First-principles data

When the point defect Nb_Ta in LaTa4O12 in Im-3m (1 out of 8) is calculated with DFT (PBEsol), the density of electronic states g(E) within roughly 0.4 eV on either side of the Fermi level is 0.388 states/eV per atom.

When K2CdSnS4 in I-42m is calculated with SevenNet-l3i5 (machine-learned potential), the ΔE_f is -0.86 eV/atom.

We ran r2SCAN+rVV10 on Cs2CuAgCrTe4 in Cm and found that its volume is 30.8 A^3/atom.

We ran DFT (LDA) on CoAg2Cu3(11-20) in P-3m1 (film thickness 8.0 Å) and found that its density of electronic states g(E) within roughly 0.2 eV on either side of the Fermi level is 1.053 states/eV per atom and its maximum local spin moment is 0.000 μB.